Simulation summary

[detailed balance with unit sticking on optB88-vdW//rev-vdW-DF2] CH3CH2CH3 adsorbed on Si-terminated hexagonal MoSi2(10-11) (remark: the same calculation in rev-vdW-DF2 missed its lab check on binding energies): log10(k_des/s⁻¹) at 200 °C = 11.1, log10(k_des/s⁻¹) at 300 °C = 11.7, log10(k_des/s⁻¹) at 400 °C = 12.0
[detailed balance with unit sticking on r2SCAN+rVV10//rev-vdW-DF2] HCHO(ads) on Al₃Ti(110) with Al termination (remark: the same calculation in rev-vdW-DF2 missed its lab check on binding energies): log10(k_des/s⁻¹) at 200 °C = 0.2, log10(k_des/s⁻¹) at 300 °C = 3.1, log10(k_des/s⁻¹) at 400 °C = 5.2